We ran DFT (r2SCAN) on Cu2GaAlOSe3 (space group P1) and found that its mean electron mass is 0.14 electron masses.
We ran TASK on Mg₂RaS₂O (space group Immm) and found that its mean electron mass is 0.46 electron masses.
When ordered Cd₀.₈Mg₀.₂S (space group R3m) is calculated with DFT (r2SCAN), the mean electron mass is 0.18 electron masses.
We ran DFT (r2SCAN) on Ba₂SrAs₂ (barium strontium arsenide) (space group P3̄m1) and found that its mean electron mass is 0.42 electron masses.
We ran MS2 on ScPdP (scandium palladium phosphide) (space group F4̄3m) and found that its mean electron mass is 0.65 electron masses.
When Mg₄CsP₂As (space group P4/mmm) is calculated with LDA (VWN), the mean electron mass is 0.35 electron masses.
When Al₃In₃P₂As₄ (space group P3m1) is calculated with DFT (PBEsol), the mean electron mass is 0.06 electron masses.
We ran WC on ordered CsK₀.₅Rb₀.₅AuP (space group Pm) (remark: doubtful) and found that its mean electron mass is 0.47 electron masses.
When Sc2SnSe2S2 (space group Cm) is calculated with hybrid DFT (HSE06), the mean electron mass is 0.39 electron masses.
We ran DFT (r2SCAN) on ordered Mg₀.₂₅Hg₀.₅Zn₀.₂₅Te₀.₂₅S₀.₇₅ (space group Cm) and found that its mean electron mass is 0.12 electron masses.
We ran r2SCAN+rVV10 on CdSn₂O₂Cl₂ (space group C2/m) and found that its mean electron mass is 0.48 electron masses.
We ran WC on PtHfSrBaO₆ (space group Cm) (remark: doubtful) and found that its mean electron mass is 0.47 electron masses.
When Cs₂AsOF₅ (space group I4mm) is calculated with HLE17, the mean electron mass is 1.69 electron masses.
We ran DFT (PBEsol) on Li2Mg2InGaO6 (space group C2) and found that its mean electron mass is 0.31 electron masses.
We ran DFT (PBEsol) on KGeF₃ (space group P2₁/m) (remark: doubtful) and found that its mean electron mass is 4.30 electron masses.
When ZrRuI₆ (zirconium ruthenium iodide) (space group P31m) is calculated with r2SCAN+rVV10, the mean electron mass is 1.24 electron masses.
We ran DFT (r2SCAN) on AlGa₂P₂N (space group Cm) and found that its mean electron mass is 0.16 electron masses.
We ran DFT (PBEsol) on BiNa₂SbSe₄ (space group P2/m) and found that its mean electron mass is 0.16 electron masses.
When Pb2MgS3 (space group P-3m1) is calculated with mBEEF, the mean electron mass is 0.33 electron masses.
When ScAlWO₆ (scandium aluminum tungsten oxide) (space group P3̄1c) is calculated with DFT (PBEsol), the mean electron mass is 1.99 electron masses.
We ran MGGAC on KMg₄As₃ (potassium magnesium arsenide) (space group P4/mmm) and found that its mean electron mass is 0.41 electron masses.
When YInSbAsO8 (space group I-4m2) is calculated with DFT (PBEsol), the mean electron mass is 0.31 electron masses.
We ran DFT-LDA on ordered Cs₀.₅Rb₀.₅K₂TeH (space group I4/mmm) and found that its mean electron mass is 0.43 electron masses.
We ran TM on FrCu3S2 (space group P-3m1) and found that its mean electron mass is 0.44 electron masses.
When Ba₃PbZr₂O₉ (barium lead zirconium oxide) (space group P3̄m1) is calculated with DFT (r2SCAN), the mean electron mass is 0.65 electron masses.
We ran hybrid DFT (HSE06) on ZnYSbO (space group P4/nmm) and found that its mean electron mass is 1.03 electron masses.
We ran DFT (r2SCAN) on Sr₂Mg₄BiSb₃ (strontium magnesium bismuth antimonide) (space group Amm2) (remark: doubtful) and found that its mean electron mass is 0.31 electron masses.
When GaAl2PAs2 (space group I-4m2) is calculated with DFT (r2SCAN), the mean electron mass is 0.34 electron masses.
When GaAsS3Se (space group P1) is calculated with MGGAC, the mean electron mass is 0.78 electron masses.
When CdSnBr₆ (cadmium tin bromide) (space group R3̄) is calculated with BEEF-vdW, the mean electron mass is 0.36 electron masses.
When CoCs₂S₂F (space group P3̄m1) is calculated with DFT (r2SCAN), the mean electron mass is 1.03 electron masses.
When Sr₃WO₆ (strontium tungsten oxide) (space group C2/m) is calculated with DFT (PBEsol), the mean electron mass is 0.93 electron masses.